First-principles data

SiMe3(NHSiMe3) adsorbed on Si(100)-(2×1), with one OH and one H on each dimer, and every OH on the same side of the row, coverage 0.85 per nm², intact by rev-vdW-DF2//r2SCAN+rVV10 (remark: not checked against measurements) → Ead (negative values indicate attraction to the surface) -0.85 eV
HF adsorbed on the hydroxylated (0001) surface of α-Al2O3, with 15.3 bridging OH groups per nm², coverage 0.73 per nm², intact by RPA@PBEsol//r2SCAN+rVV10 (remark: not checked against measurements) → Ead (negative values indicate attraction to the surface) -0.72 eV
NF3/NH-terminated TiN(111), NH filling the next N layer, coverage 1.08 per nm², intact by r2SCAN+rVV10 (remark: not checked against measurements; an idealized termination; at best metastable, as a reacted form is lower in r2SCAN+rVV10) → Ead (negative values indicate attraction to the surface) -0.20 eV
cyclo[CH2CH2CH2CHCH] adsorbed on Ir(111) by RPBE//rev-vdW-DF2 (remark: the same calculation in rev-vdW-DF2 missed its lab check) → adsorption energy, with more negative values meaning stronger binding -0.18 eV, formation energy with CH4(g) and H2(g) as reference states 5.19 eV
SO2 adsorbed on the clean m-HfO2(-111) surface, coverage 0.76 per nm², intact by r2SCAN+rVV10 (remark: not checked against measurements) → Ead (negative values indicate attraction to the surface) -2.47 eV
AlH(CH3)2 adsorbate on the NiAl(110) slab with mixed Al–Ni termination and a pre-existing Cl adlayer of 7.5 atoms/nm², 0.94 nm² cell by r2SCAN+rVV10//rev-vdW-DF2 (remark: the same calculation in rev-vdW-DF2 missed its lab check on clean surfaces; the layer rearranges into a higher form than its reference, and a lower one may exist) → adsorption energy, with more negative values meaning stronger binding -1.99 eV, shift in adsorption energy vs. the clean surface (positive if weaker) 0.10 eV
1,3-dimethylimidazol-2-ylidene adsorbed on Ru(0001), with a quarter layer of O in hcp hollows (2×2), coverage 0.99 per nm², intact by r2SCAN+rVV10 in VASP (remark: not checked against measurements; a bond of the surface opens) → Ead (negative values indicate attraction to the surface) -2.83 eV
SiH3Cl adsorbed on bare cubic TaN(100), distorted, coverage 0.65 per nm², intact by r2SCAN+rVV10 (remark: this method missed its lab check; partly dissociated, with a bond stretched by over 18%; distant slab atoms move, so it may depend on the cell's size; the thin slab distorts; the surface is metastable, as it has a lower form; at best metastable, as a reacted form is lower in r2SCAN+rVV10) → Ead (negative values indicate attraction to the surface) -1.54 eV
adsorbed O3 on unpassivated Ge(100) with a p(2×2) buckled-dimer reconstruction, coverage 0.78 per nm², intact by ωB97M-V//r2SCAN+rVV10 (remark: the same calculation in r2SCAN+rVV10 missed its lab check; at best metastable, as a reacted form is lower in r2SCAN+rVV10) → Ead (negative values indicate attraction to the surface) -4.09 eV
CH3CCH adsorbate on a Si/Ti-terminated (131) slab of C54-type TiSi2 (bulk axes a < b < c) by r2SCAN+rVV10//rev-vdW-DF2 (remark: the same calculation in rev-vdW-DF2 missed its lab check) → adsorption energy, with more negative values meaning stronger binding -2.98 eV, formation energy with CH4(g) and H2(g) as reference states 2.33 eV
acetic acid adsorbed on amorphous Si3N4 with 4.3 NH2 and 4.3 NH per nm², coverage 0.86 per nm², intact by RPBE-D3//r2SCAN+rVV10 (remark: not checked against measurements; one small patch, and a learned potential made the glass; the surface is metastable, as it has a lower form) → Ead (negative values indicate attraction to the surface) -0.94 eV
Pt(MeCp)Me3 adsorbed on bare Si0.5Ge0.5(100), with buckled dimers (p(2×2)), coverage 0.82 per nm², intact by RPBE-D3//r2SCAN+rVV10 (remark: the same calculation in r2SCAN+rVV10 missed its lab check; partly dissociated, with a bond stretched by over 18%; one random arrangement of the alloy; at best metastable, as a reacted form is lower in r2SCAN+rVV10) → Ead (negative values indicate attraction to the surface) -1.59 eV